monoclinic AlGaHgTe2Se2 (#5) by PBEsol → polycrystalline P-wave velocity 3.140 km s⁻¹, S-wave velocity of the polycrystalline material 1.770 km s⁻¹, θD^el 191.9 K